{"compound": "spinel FeIn2S4", "system": "[001] axis strained by +3.6%, remaining dimensions unchanged", "method": "PBEsol", "net magnetic moment μ [μB per atom]": 0.57}
{"compound": "Cs2CuF4", "space_group": "I4/mmm", "method": "LDA", "net magnetic moment μ [μB per atom]": 0.14}
{"compound": "MoReTe4", "space_group": "P-6m2", "method": "rSCAN", "net magnetic moment μ [μB per atom]": 0.16}
{"compound": "Mo2V2S7Te", "space_group": "P3m1", "system": "+1% (0001) biaxial strain", "method": "PBE+D3(BJ)", "net magnetic moment μ [μB per atom]": 0.12}